First-principles data

compound, system, theory, remark, ΔG of the adduct intermediate with respect to the separate reactants at 25 °C [kJ mol⁻¹], "Gibbs free energy change from the separate reactants to transition state 2 (O–H bond formation, Si–H and O–O bond rupture, H transfer) at 25 °C [kJ mol⁻¹]", Gibbs free energy change from the separated reactants to the product complex at 25 °C [kJ mol⁻¹]
Si cluster model SiH(SiH₃)F-H undergoing Si-H oxidation by aqueous HO₂⁻, "3 additional explicit water molecules, 1 M etchant, stepwise oxidation", PBE0-D3(BJ)/SMD//B3LYP-D4, this method missed its lab check, -29.2, 20.2, -449.9